DFT results

Formula; Symmetry; Case; Theory; Result
Nb2Ti3Ir; R-3m; at the lattice parameters of Zr2Ti3Ir; SCAN+rVV10; D(E) averaged from about 0.2 eV below to about 0.2 eV above EF 0.954 states/eV per atom
TaVSn; Imma; on the lattice of TaVAl; optPBE-vdW; D(E) averaged from about 0.2 eV below to about 0.2 eV above EF 0.758 states/eV per atom
Hf4Pd; I4/mmm; on the lattice of Ti4Pd; revTPSS; D(E) averaged from about 0.2 eV below to about 0.2 eV above EF 0.773 states/eV per atom
MnAu2Ga; Fm-3m; -; WC; "D(E) averaged from about 0.2 eV below to about 0.2 eV above EF 0.428 states/eV per atom; average Fermi velocity 7.654 10⁵ m/s; spin polarization P close to the Fermi level -22.04 %; largest atomic spin magnetic moment 3.794 μ_B"